First-principles data

Crystal  Case  Method  Remark  Result
clean Cu(111) vs. SiOCH modelled as methylated a-SiO2 with 2.8 Si-CH3/nm² and 1.4 OH/nm²  initial uptake of RuO4 after the inhibitor acetylacetone (enol) (100 Pa; a layer with a one-molecule gap in each cell wherever it stays), precursor at 10 Pa  transition-state theory on optB88-vdW//r2SCAN+rVV10 (no better than guessing on published processes)  r2SCAN+rVV10 missed its lab check on sticking probabilities; first steps on ideal surfaces, not a film's selectivity; one patch of a glass that a learned potential made; the slab may have a lower form; this approach missed its lab check on selectivity; uptake on Cu(111) may be too high; uptake on SiOCH may be too low  orders of magnitude by which uptake on Cu(111) is faster than on SiOCH at 150 °C 12.0; orders of magnitude by which uptake on Cu(111) is faster than on SiOCH at 250 °C 10.5; orders of magnitude by which uptake on Cu(111) is faster than on SiOCH at 350 °C 9.5
amorphous Si3N4 with 4.3×10¹⁴ cm⁻² NH2 and 4.3×10¹⁴ cm⁻² NH  chlorotrimethylsilane adsorbed, 1.16 nm² cell  r2SCAN+rVV10  not checked against measurements; one patch of a glass that a learned potential made; the slab has a lower form  energy change on adsorption of the intact molecule (negative if bound) -0.55 eV
bare CoSi2(111), ending in a Si-Co-Si trilayer  N atom (bonded to 2 C and Hf, and to Si of the surface; one of 3 alike) of intact adsorbed HfCp(NMe2)3, coverage 0.91 per nm²  PBEsol ΔSCF on r2SCAN+rVV10 geometries  its lab check passed, but had no case like this  N 1s BE (vs. E_F, one-point calibration to experiment) 399.27 eV
gaseous SiCl2(NMe2)  name: dichloro(dimethylamido)silicon  ωB97M-V//ωB97X-D3(BJ)  -  Si 3p AO contribution to the excess-electron MO (optimized anion) 37 %; Si 3s AO contribution to the excess-electron MO (optimized anion) 30 %; Cl 3p AO contribution to the excess-electron MO (optimized anion) 23 %; r.m.s. radius of the attached electron's orbital in the geometry-optimised anion 1.9 Å